Computed values

Task: estimate the PBEsol ΔSCF on r2SCAN+rVV10 geometries result for a surface Rh atom (bonded to 9 Rh, and to N of the adsorbate; 0.3 Å above the adsorbate-free surface's top heavy atom; one of 4 alike) beside reacted Ta(NMe2)5 (split into C8H24N4Ta (on Rh) and C2H6N (on Rh)) on adsorbate-free Rh(111) (coverage 1.01 per nm²) (remark: its lab check passed, but had no case like this; other products may be lower).
Answer: EB(Rh 3d5/2) (EF = 0, calibrated to one experimental line) 307.07 eV and XPS chemical shift of Rh 3d5/2 from the substrate component -0.15 eV